The band of the Si-O stretch of O bonded to Hf and Si (mixed with the Hf-O stretch of O bonded to Hf and Si; one mode per cell) at the reacting site before the step O-HfCl3* + H → O-HfCl2* + HCl (earlier: HfCl4 binds at O-H and loses Cl as HCl) on OH-terminated α-cristobalite SiO2(101) with 4.9 single Si-OH groups per nm² (cell covering 1.6 square nanometres) was studied in DFT (PBEsol) (remark: not checked against measurements), where its infrared intensity (per cell, field normal to the surface) equals 310 km/mol.